First-principles data

1. tetragonal intermetallic LiPdCu₆ (P4/nmm, No. 129), superlattice with a 2 + 2 repeat: DFT (PBEsol) θD^el 358.6 K